Simulation summary

cubic Al3GaP4 (space group P-43m), point defect Ni_Al, atomically ordered alloy / HSE06 hybrid DFT (remark: this method missed its lab check on levels) / zero-phonon line for electron capture in charge state 0: 1.71 eV / relaxation energy E_rel (electron capture, initial charge 0): 0.21 eV / ⟨ħω⟩ (e⁻ capture, initial q = 0): 39 meV / lower-bound Huang-Rhys factor for capture of an electron by the defect with charge 0: 5.4 / classical electron capture barrier for charge state 0: 2.63 eV / emission peak energy for radiative electron capture in charge state 0: 1.49 eV
rock-salt lead monoselenide, point defect Ru_Pb / r2SCAN+rVV10 with HSE06 band edges (remark: this method missed its lab check on levels) / zero-phonon energy for hole capture at a centre of charge 0: 0.50 eV / reorganisation energy λ for hole capture by a centre of charge 0: 0.15 eV / spectral width of the emission at T = 300 K (h⁺ capture, initial q = 0): 0.21 eV
zinc-blende gallium monophosphide (space group F-43m), point defect Pd_Ga / r2SCAN with HSE06 band edges / zero-phonon line for electron capture in charge state 0: 1.48 eV / relaxation energy E_rel (electron capture, initial charge 0): 0.12 eV / ⟨ħω⟩ (e⁻ capture, initial q = 0): 33 meV / lower-bound Huang-Rhys factor for capture of an electron by the defect with charge 0: 3.5 / classical electron capture barrier for charge state 0: 3.99 eV / emission linewidth at 300 K for electron capture by the 0 charge state: 0.19 eV
zinc-blende GeSi (space group F-43m), point defect S_Ge / HSE06 hybrid DFT / zero-phonon line for electron capture in charge state +2: 0.71 eV
cubic Sc2O3 (space group Ia-3), Pb on Sc's site, on the 8a site with 6 O neighbours at a mean 2.12 Å / r2SCAN with HSE06 band edges (remark: this method missed its lab check on levels) / zero-phonon line for electron capture in charge state 0: 3.02 eV / relaxation energy E_rel (electron capture, initial charge 0): 0.99 eV / ⟨ħω⟩ (e⁻ capture, initial q = 0): 65 meV / lower-bound Huang-Rhys factor for capture of an electron by the defect with charge 0: 15.3 / classical electron capture barrier for charge state 0: 1.04 eV / emission linewidth at 300 K for electron capture by the 0 charge state: 0.65 eV
MgAl2O4 spinel (space group Fd-3m), interstitial W / HSE06 hybrid DFT (remark: a lower state may be missing; this method missed its lab check on levels) / zero-phonon line for electron capture in charge state +4: 4.47 eV / relaxation energy E_rel (electron capture, initial charge +4): 1.13 eV / ⟨ħω⟩ (e⁻ capture, initial q = +4): 92 meV / lower-bound Huang-Rhys factor for capture of an electron by the defect with charge +4: 12.3 / classical electron capture barrier for charge state +4: 2.47 eV / emission peak energy for radiative electron capture in charge state +4: 3.34 eV
cubic CdMg3Te4 (space group P-43m), point defect Ta_i, atomically ordered alloy / r2SCAN+rVV10 with HSE06 band edges (remark: a lower state may be missing) / zero-phonon energy for hole capture at a centre of charge +1: 1.80 eV / reorganisation energy λ for hole capture by a centre of charge +1: 0.41 eV / mean phonon energy ħω for hole capture at q = +1: 17 meV / lower-bound estimate of the Huang–Rhys parameter S for hole trapping in charge state +1: 24.0 / classical energy barrier for hole capture by multiphonon emission at charge +1: 1.20 eV / spectral width of the emission at T = 300 K (h⁺ capture, initial q = +1): 0.35 eV
Ga7AlAs8 (space group F-43m), Bi on Al's site, an ordered alloy / r2SCAN with HSE06 band edges / zero-phonon energy for hole capture at a centre of charge 0: 0.87 eV / reorganisation energy λ for hole capture by a centre of charge 0: 0.18 eV / mean phonon energy ħω for hole capture at q = 0: 21 meV / lower-bound estimate of the Huang–Rhys parameter S for hole trapping in charge state 0: 8.9 / classical energy barrier for hole capture by multiphonon emission at charge 0: 0.65 eV / spectral width of the emission at T = 300 K (h⁺ capture, initial q = 0): 0.23 eV
cubic Zn7MgSe8 (space group F-43m), point defect As_Mg, atomically ordered alloy / r2SCAN with HSE06 band edges / zero-phonon energy for hole capture at a centre of charge 0: 1.86 eV / reorganisation energy λ for hole capture by a centre of charge 0: 0.82 eV / mean phonon energy ħω for hole capture at q = 0: 12 meV / lower-bound estimate of the Huang–Rhys parameter S for hole trapping in charge state 0: 70.1 / classical energy barrier for hole capture by multiphonon emission at charge 0: 0.32 eV / spectral width of the emission at T = 300 K (h⁺ capture, initial q = 0): 0.49 eV
rhombohedral barium metatitanate (space group R3m), point defect Co_i / DD-RSH-CAM (remark: a lower state may be missing; this method missed its lab check on levels) / zero-phonon line for electron capture in charge state +3: 3.21 eV / relaxation energy E_rel (electron capture, initial charge +3): 1.41 eV / ⟨ħω⟩ (e⁻ capture, initial q = +3): 81 meV / lower-bound Huang-Rhys factor for capture of an electron by the defect with charge +3: 17.4 / classical electron capture barrier for charge state +3: 0.57 eV / emission peak energy for radiative electron capture in charge state +3: 1.80 eV
tetragonal zirconium(IV) silicate (space group I41/amd), point defect Mn_Si / r2SCAN with HSE06 band edges (remark: this method missed its lab check on levels) / zero-phonon energy for hole capture at a centre of charge -1: 3.34 eV / reorganisation energy λ for hole capture by a centre of charge -1: 1.28 eV / mean phonon energy ħω for hole capture at q = -1: 79 meV / lower-bound estimate of the Huang–Rhys parameter S for hole trapping in charge state -1: 16.2 / classical energy barrier for hole capture by multiphonon emission at charge -1: 0.84 eV / spectral width of the emission at T = 300 K (h⁺ capture, initial q = -1): 0.78 eV
BN (space group F-43m), interstitial Ar / HSE06 hybrid DFT (remark: the carriers may be the host's own; a lower state may be missing; not converged with the cell's size; this method missed its lab check on levels) / zero-phonon energy for hole capture at a centre of charge 0: 3.07 eV / reorganisation energy λ for hole capture by a centre of charge 0: 0.87 eV / mean phonon energy ħω for hole capture at q = 0: 113 meV / lower-bound estimate of the Huang–Rhys parameter S for hole trapping in charge state 0: 7.8 / classical energy barrier for hole capture by multiphonon emission at charge 0: 1.38 eV / PL band maximum ħω_max for radiative capture of a VBM hole in charge state 0: 2.20 eV
GaAl7N8 (space group Cm), Pd on Ga's site, an ordered alloy / DD-RSH-CAM / zero-phonon line for electron capture in charge state 0: 3.04 eV / relaxation energy E_rel (electron capture, initial charge 0): 0.59 eV / ⟨ħω⟩ (e⁻ capture, initial q = 0): 86 meV / lower-bound Huang-Rhys factor for capture of an electron by the defect with charge 0: 6.9 / classical electron capture barrier for charge state 0: 2.52 eV / emission peak energy for radiative electron capture in charge state 0: 2.44 eV
zinc-blende aluminum monophosphide, vanadium substituting for aluminum / r2SCAN with HSE06 band edges (remark: this method missed its lab check on levels) / zero-phonon line for electron capture in charge state +1: 1.85 eV / relaxation energy E_rel (electron capture, initial charge +1): 0.20 eV / ⟨ħω⟩ (e⁻ capture, initial q = +1): 47 meV / lower-bound Huang-Rhys factor for capture of an electron by the defect with charge +1: 4.4 / classical electron capture barrier for charge state +1: 3.33 eV / emission linewidth at 300 K for electron capture by the +1 charge state: 0.27 eV
cubic Al3InAs4 (space group P-43m), point defect I_As, atomically ordered alloy / r2SCAN with HSE06 band edges (remark: a charge may not be stable) / zero-phonon energy for hole capture at a centre of charge +1: 1.66 eV / reorganisation energy λ for hole capture by a centre of charge +1: 0.51 eV / mean phonon energy ħω for hole capture at q = +1: 22 meV / lower-bound estimate of the Huang–Rhys parameter S for hole trapping in charge state +1: 22.9 / classical energy barrier for hole capture by multiphonon emission at charge +1: 0.64 eV / spectral width of the emission at T = 300 K (h⁺ capture, initial q = +1): 0.39 eV
Ga3AlP4 (space group P-43m), Co on Al's site, an ordered alloy / HSE06 hybrid DFT (remark: this method missed its lab check on levels) / zero-phonon line for electron capture in charge state 0: 1.99 eV / relaxation energy E_rel (electron capture, initial charge 0): 0.17 eV / ⟨ħω⟩ (e⁻ capture, initial q = 0): 31 meV / lower-bound Huang-Rhys factor for capture of an electron by the defect with charge 0: 5.3 / classical electron capture barrier for charge state 0: 5.00 eV / emission peak energy for radiative electron capture in charge state 0: 1.82 eV
monoclinic diarsenic triselenide, point defect Co_i / DD-RSH-CAM (remark: a lower state may be missing; a charge may not be stable; this method missed its lab check on levels) / zero-phonon energy for hole capture at a centre of charge +1: 1.51 eV / reorganisation energy λ for hole capture by a centre of charge +1: 0.18 eV / mean phonon energy ħω for hole capture at q = +1: 24 meV / lower-bound estimate of the Huang–Rhys parameter S for hole trapping in charge state +1: 7.5 / classical energy barrier for hole capture by multiphonon emission at charge +1: 2.45 eV / PL band maximum ħω_max for radiative capture of a VBM hole in charge state +1: 1.33 eV
ScAl7N8 (space group Cm), Pt on Sc's site, an ordered alloy / HSE06 hybrid DFT / zero-phonon energy for hole capture at a centre of charge -1: 2.99 eV / reorganisation energy λ for hole capture by a centre of charge -1: 0.84 eV / mean phonon energy ħω for hole capture at q = -1: 59 meV / lower-bound estimate of the Huang–Rhys parameter S for hole trapping in charge state -1: 14.1 / classical energy barrier for hole capture by multiphonon emission at charge -1: 1.38 eV / PL band maximum ħω_max for radiative capture of a VBM hole in charge state -1: 2.15 eV
cubic boron monoarsenide (space group F-43m), point defect Pt_B / r2SCAN with HSE06 band edges / zero-phonon line for electron capture in charge state +1: 1.19 eV / relaxation energy E_rel (electron capture, initial charge +1): 0.13 eV / ⟨ħω⟩ (e⁻ capture, initial q = +1): 50 meV / lower-bound Huang-Rhys factor for capture of an electron by the defect with charge +1: 2.5 / classical electron capture barrier for charge state +1: 2.25 eV / emission linewidth at 300 K for electron capture by the +1 charge state: 0.22 eV
inverse spinel dizinc stannate (space group P4122), point defect La_Sn / HSE06 hybrid DFT (remark: a charge may not be stable; not checked against measurements) / zero-phonon line for electron capture in charge state 0: 2.51 eV / relaxation energy E_rel (electron capture, initial charge 0): 1.10 eV / ⟨ħω⟩ (e⁻ capture, initial q = 0): 53 meV / lower-bound Huang-Rhys factor for capture of an electron by the defect with charge 0: 20.8 / classical electron capture barrier for charge state 0: 0.45 eV / emission peak energy for radiative electron capture in charge state 0: 1.41 eV
orthorhombic silicon carbodiimide nitride (space group Aea2), point defect Na_Si / r2SCAN with HSE06 band edges (remark: an unsure finite-size correction) / zero-phonon line for electron capture in charge state -2: 3.05 eV / relaxation energy E_rel (electron capture, initial charge -2): 0.92 eV / ⟨ħω⟩ (e⁻ capture, initial q = -2): 102 meV / lower-bound Huang-Rhys factor for capture of an electron by the defect with charge -2: 9.0 / classical electron capture barrier for charge state -2: 1.25 eV / emission linewidth at 300 K for electron capture by the -2 charge state: 0.73 eV
α-quartz germanium(IV) oxide, point defect Pt_i / r2SCAN with HSE06 band edges (remark: a lower state may be missing; an unsure finite-size correction; a charge may not be stable) / zero-phonon energy for hole capture at a centre of charge +1: 2.87 eV / reorganisation energy λ for hole capture by a centre of charge +1: 1.89 eV / mean phonon energy ħω for hole capture at q = +1: 35 meV / lower-bound estimate of the Huang–Rhys parameter S for hole trapping in charge state +1: 53.6 / classical energy barrier for hole capture by multiphonon emission at charge +1: 0.13 eV / spectral width of the emission at T = 300 K (h⁺ capture, initial q = +1): 0.79 eV
rutile magnesium difluoride, point defect Ni_i / HSE06 hybrid DFT (remark: a lower state may be missing; this method missed its lab check on levels) / zero-phonon energy for hole capture at a centre of charge +1: 5.09 eV / reorganisation energy λ for hole capture by a centre of charge +1: 2.26 eV / mean phonon energy ħω for hole capture at q = +1: 50 meV / lower-bound estimate of the Huang–Rhys parameter S for hole trapping in charge state +1: 44.8 / classical energy barrier for hole capture by multiphonon emission at charge +1: 0.89 eV / PL band maximum ħω_max for radiative capture of a VBM hole in charge state +1: 2.83 eV
cristobalite-like GeSe2 (space group I-42d), interstitial Ta / HSE06 hybrid DFT (remark: a lower state may be missing; a charge may not be stable; this method missed its lab check on levels) / zero-phonon energy for hole capture at a centre of charge 0: 1.32 eV / reorganisation energy λ for hole capture by a centre of charge 0: 0.34 eV / PL band maximum ħω_max for radiative capture of a VBM hole in charge state 0: 0.97 eV / spectral width of the emission at T = 300 K (h⁺ capture, initial q = 0): 0.32 eV